Simulation summary

According to harmonic transition-state theory on rev-vdW-DF2, the Co(CO)$_{3}$(NO)* fragmentation step giving Co(CO)$_{2}$(NO)* + CO* on a CoSi$_{2}$(110) slab with an Co/Si mixed termination (remark: this method missed its lab check on barriers; the barrier may be far too high, as the path may not begin at the reactant's lowest pose; it probably has a faster way to split; the saddle is mainly another motion than the bond's breaking) has a log10 of the reverse rate constant in s⁻¹ at 300 °C, per site at unit coverages of 2.0 and a log10 of the reactive sticking coefficient at 300 °C of 0.0.
According to harmonic transition-state theory on RPBE//rev-vdW-DF2, the surface reaction SiCl$_{2}$(CH$_{3}$)$_{2}$_ads → SiCl$_{2}$CH$_{3}$_ads + CH$_{3}$_ads over Cu(111) has a log10 of the reverse rate constant in s⁻¹ at 300 °C, per site at unit coverages of -1.3 and a log10 of the reactive sticking coefficient at 300 °C of -29.6.